Simulation summary

the reaction cyclo[CH2CH2CH2CH2CH2CH]* → cyclo[CH2CH2CH2CH2CHCH]* + H* on Ir(100) by rev-vdW-DF2 => C-H distance in the transition state (breaking bond) 1.48 Å, magnitude of the transition state's imaginary frequency (rigid slab) 789 cm-1, net Bader charge on the adsorbate in the transition state 0.05 e, zero-point correction to the forward barrier -0.11 eV
conversion of adsorbed CH3CH2OH to adsorbed CH2CH2OH plus adsorbed hydrogen on Ru(0001) covered beforehand by 1.3 DMBD per nm², 1.59 nm² cell, dmbd: 2,3-dimethylbutadiene by rev-vdW-DF2 => C-H distance in the transition state (breaking bond) 1.50 Å, magnitude of the transition state's imaginary frequency (rigid slab) 967 cm-1, net Bader charge on the adsorbate in the transition state -0.18 e, zero-point correction to the forward barrier -0.15 eV